[r2SCAN+U+rVV10] CsFe2Cl6 [C2]: electron effective mass for density of states calculations = 9.9 m_e, effective conduction band density of states (300 K) = 7.8e+20 cm⁻³, energy separation to the next conduction band of the same spin = 0.00 eV, mh* = 19 m_e, density-of-states mass md* for holes = 11 m_e, valence-band effective DOS at 300 K = 8.6e+20 cm⁻³
[r2SCAN+rVV10] RbTlSiSeS2 [C2/m]: EFG tensor eigenvalue Vzz for Si = -2.53 ×10²¹ V/m², EFG asymmetry (Si) = 0.96, EFG tensor eigenvalue Vzz for Se = 23.8 ×10²¹ V/m², EFG asymmetry (Se) = 0.15
[HSE06] TlPu(AsO4)2 [C2/m]: calculated band gap Eg = 1.9 eV
[r2SCAN+U] orthorhombic erbium manganite: elastic constant C44 = 79.0 GPa, elastic constant C55 = 82.8 GPa, elastic constant C66 = 103 GPa
[r2SCAN+rVV10 shifted to the HSE06 gap] C24H23NO5S [P1]: direct absorption edge (α = 1 μm⁻¹) = 3.09 eV, calculated blueshift of the absorption onset from the bandgap = 0.02 eV, direct absorption edge (α = 10 μm⁻¹) = 3.97 eV, α at 589 nm (direct transitions only) = 0.00 per μm, ideal solar cell efficiency for a 0.5 μm thick absorber with direct absorption only = 1.4 %
[r2SCAN+U] AuV2O6 [C2/c]: electron effective mass m* = 1.50 m_e
[r2SCAN+SOC] C4H13Cl2N5O2 [C2/c]: SOC-induced valence-band spin splitting = 0.00 meV, spin-splitting parameter α of the valence band = 0.00 eV Å, CB spin splitting = 0.00 meV, spin-splitting coefficient α for conduction electrons = 0.00 eV Å
[r²SCAN] MgPt4 [Imma]: volume-specific absorption cross-section σ_abs/V of a small sphere in H₂O (400–700 nm) = 13 μm²/μm³, volume-specific absorption cross-section σ_abs/V of a small sphere in H₂O (700–1350 nm) = 2.9 μm²/μm³
[r²SCAN] Y2Pd2Sn [C2/c]: absorptive part of the interband relative permittivity at 0.5 eV = 57, absorptive part of the interband relative permittivity at 0.75 eV = 44, absorptive part of the interband relative permittivity at 1 eV = 44, absorptive part of the interband relative permittivity at 1.25 eV = 36, absorptive part of the interband relative permittivity at 1.5 eV = 24, absorptive part of the interband relative permittivity at 2 eV = 17
[HSE06] Li5Mn3Cr2O10 [P-1]: calculated smallest direct band-gap energy Eg,dir = 2.86 eV
[r2SCAN+rVV10] PuHCl6 [C2/c]: EFG tensor eigenvalue Vzz for H = 0.63 ×10²¹ V/m², EFG asymmetry (H) = 0.15, absolute value of eQV_zz/h at the hydrogen nucleus = 0.043 MHz, highest nuclear quadrupole resonance frequency of hydrogen = 0.034 MHz
[r²SCAN] Sr2CuO2(CO3) [I-42m]: mn* parallel to the (001) plane = 0.63 m_e